DFT results

When a surface O atom (bonded to H and Si, and to Hf of the adsorbate; level with the adsorbate-free surface's top heavy atom) beside the adsorbed product of the step O-HfI3* + NH3 → O-HfI2(NH2)* + HI (earlier: HfI4 binds at O-H and loses I as HI) on (101)-oriented α-cristobalite SiO2 with a single-silanol surface concentration of 4.9 × 10¹⁴ cm⁻² (coverage 0.61 per nm²) is calculated with HSE06 ΔSCF on r²SCAN+rVV10 geometries (remark: its lab check passed, but had no case like this; the product may have lower forms), the BE(O 1s) relative to E_vac of the surface prior to adsorption (single-line experimental calibration) is 539.42 eV and the O 1s relative binding energy (substrate line set to zero) is 1.47 eV.